First-principles data

* La on Ta's site in a stack of amorphous Ta2O5 between TiN(001) electrodes with 5.2 more O per nm², 2.9 Å from the electrode's outer plane at interface 1, at a site bonded to 1 N + 6 O, 8.6×10¹³ per cm²: LAK (remark: one site in one model) number of Bader electrons that the electrode gains from the defect -0.55, Bader charge of the La atom 2.23 e